First-principles data

Li3MoS3F3 [R3, #146] by LDA -> mean electron effective mass 0.85 m_e
KAuF6 [R-3m, #166] by r²SCAN -> static dielectric constant 5.0